{"compound": "(La, Li) co-doped anatase TiO2 (2 La_Ti + 2 Li_i in 8 f.u.)", "system": "lowest arrangement found, stress-free, space group P-1", "method": "LDA", "remark": "not checked against measurements; the anatase cell is partly reconstructed", "theoretical VBM–CBM gap [eV]": 1.96}
{"compound": "antipolar orthorhombic (Pbca) ZrO2 with La on 12.5% of the cation sites and compensating vacancies on 3.12% of the O sites, with the dopants filling adjacent cation planes in turn, normal to the polar phase's a axis", "system": "stress-free, Zr28La4O62 cell", "method": "r2SCAN+rVV10", "remark": "not checked against measurements", "theoretical VBM–CBM gap (counting any defect levels) [eV]": 4.09}
{"compound": "lutetium-doped wurtzite GaN (33.3% of cation sites)", "system": "stress-free, one quasi-random Ga32Lu16N48 cell", "method": "HSE06 on r2SCAN+rVV10 geometries", "remark": "this method missed its lab check", "theoretical VBM–CBM gap (counting any defect levels) [eV]": 3.22}
{"compound": "erbium-doped wurtzite GaN (8.33% of cation sites)", "system": "stress-free, one quasi-random Ga44Er4N48 cell", "method": "HSE06 on r2SCAN+rVV10 geometries", "remark": "this method missed its lab check; 4f levels left out", "theoretical VBM–CBM gap (counting any defect levels) [eV]": 3.23}
{"compound": "rock salt GaN with Y on 25% of the cation sites", "system": "stress-free, one quasi-random Ga36Y12N48 cell", "method": "HSE06 on r2SCAN+rVV10 geometries", "remark": "this method missed its lab check", "theoretical VBM–CBM gap (counting any defect levels) [eV]": 2.76}
{"compound": "polar o-ZrO2 with 3.12% of the cations replaced by Ca and 1.56% of the O sites left vacant as compensation", "system": "(001) film at -3% biaxial strain, one quasi-random Zr31CaO63 cell", "method": "HSE06 on r2SCAN+rVV10 geometries", "remark": "not checked against measurements", "theoretical VBM–CBM gap (counting any defect levels) [eV]": 5.07}
{"compound": "antipolar o-ZrO2 (Pbca) with 12.5% of cation sites occupied by In and 12.5% by Ta", "system": "stress-free, one quasi-random Zr24In4Ta4O64 cell", "method": "LDA", "remark": "not checked against measurements", "theoretical VBM–CBM gap (counting any defect levels) [eV]": 3.54}
{"compound": "wurtzite-structure AlN containing 4.17 at.% zinc and 4.17 at.% hafnium relative to total cations", "system": "stress-free, one quasi-random Al44Zn2Hf2N48 cell", "method": "HSE06 on r2SCAN+rVV10 geometries", "remark": "this method missed its lab check", "theoretical VBM–CBM gap (counting any defect levels) [eV]": 5.00}